Simulation summary

Within r2SCAN+rVV10, cubic PtP2(110)/hexagonal WS2(0001) is found to have an interfacial work of separation of 0.31 J m⁻², a minimum distance across the interface d_min of 2.92 Å and an interface dipole (ID) of 0.08 eV.
Within r2SCAN+rVV10, Pm-3m LaAlO3(110) on Pca21 ZrO2(110) is found to have an interfacial work of separation of 2.18 J m⁻², a minimum distance across the interface d_min of 2.07 Å and an interface dipole (ID) of 1.05 eV.
the NaF(001)/W(110) interface was studied in r2SCAN+rVV10 (remark: this method failed a lab check: a work of adhesion's change between two substrates), where its interfacial work of separation equals 0.45 J m⁻², its adhesion energy Wad (capped at twice the metal's surface energy) equals 0.45 J m⁻² and its angle of contact equals 152 °.
Within r2SCAN+rVV10, Pmmn TaNi3(001) on Fm-3m GeTe(111) is found to have a minimum distance across the interface d_min of 2.24 Å and an interface dipole (ID) of 0.68 eV.
Within HSE06 with spin–orbit coupling, an Al0.4375Ga0.5625As0.25P0.75/Ga0.0625Al0.9375P heterostructure, coherently strained to (001)-oriented In0.3125Ga0.6875P is found to have a band offset CBM(Al0.9375Ga0.0625P) − CBM(Al0.4375Ga0.5625As0.25P0.75) of -0.340 eV, a band offset VBM(Al0.4375Ga0.5625As0.25P0.75) − VBM(Al0.9375Ga0.0625P) of 0.401 eV, a calculated band gap of Al0.4375Ga0.5625As0.25P0.75 of 1.962 eV and a calculated band gap of Ga0.0625Al0.9375P of 2.023 eV.
Ta2C on AlGaAs2(001) was studied in r2SCAN with HSE06 band edges (remark: this method failed its lab check), where its n-type SBH equals 0.75 eV and its p-type SBH equals 0.99 eV.
monoclinic Sr2Ru3O10(10-1)/cubic Pt(100) was studied in r2SCAN+rVV10, where its interfacial work of separation equals 2.26 J m⁻², its minimum distance across the interface d_min equals 1.91 Å and its Φ(Sr2Ru3O10) − Φ(Pt) equals -0.67 eV.
Pmmn Cu3Al(021) on P63mc MoN(10-11) was studied in r2SCAN+rVV10, where its interfacial work of separation equals 2.99 J m⁻², its minimum distance across the interface d_min equals 1.94 Å and its Φ(Cu3Al) − Φ(MoN) equals 0.94 eV.
Pt substituting for Er at the Er3Si5(11-21)/Si(001) interface (areal density 1.69 × 10¹⁴ cm⁻²) was studied in HSE (remark: another sort of site lies lower; a coarse k-mesh; an idealized interface; the same calculation in r2SCAN failed its lab check), where its electron barrier change due to interface doping, ΦBn(doped) − ΦBn(clean) equals 0.08 eV.
Within r²SCAN, Al2O3 with a crystalline TaVN2 metal gate, with 4.5 O/nm² at the interface (remark: a learned potential made the glass; this method failed its lab check) is found to have a Φm,eff of 5.187 eV.
tetragonal BaNb4O6(001)/rhombohedral Bi2Se3(0001) was studied in r2SCAN+rVV10, where its minimum distance across the interface d_min equals 3.18 Å and its interface dipole (ID) equals -3.13 eV.
Within HSE06 with spin–orbit coupling, an Al0.6875In0.3125N/Ga0.8125In0.1875N heterostructure, coherently strained to (0001)-oriented GaN is found to have a band offset CBM(In0.1875Ga0.8125N) − CBM(In0.3125Al0.6875N) of -0.325 eV, a calculated band gap of Al0.6875In0.3125N of 2.908 eV and a calculated band gap of Ga0.8125In0.1875N of 2.385 eV.
Cu(001) on W-ended W2B(001) (CuAl2 structure) was studied in r2SCAN+rVV10, where its interfacial work of separation equals 4.11 J m⁻², its adhesion energy Wad (capped at twice the metal's surface energy) equals 4.04 J m⁻², its angle of contact equals 0 ° and its metal–substrate distance equals 2.07 Å.
Within r2SCAN+rVV10 with HSE06 band edges, a cubic Sc3InN(110)/cubic GaP(110) Schottky contact (remark: this method failed a lab check: a barrier's change between two metals on one substrate) is found to have an n-type SBH of 1.13 eV and a p-type SBH of 1.08 eV.
Within r2SCAN+rVV10, 1L-SnS/1L-HfS2 is found to have an interlayer binding energy of 17.06 meV/Å², a d_int of 3.268 Å and an interfacial dipole shift of -0.306 eV.
Within r2SCAN+rVV10, Pnma Sb2S3(100) on Cmcm Sr2Ta2O7(010) is found to have an interfacial work of separation of 0.41 J m⁻², a minimum distance across the interface d_min of 2.52 Å and an interface dipole (ID) of -0.02 eV.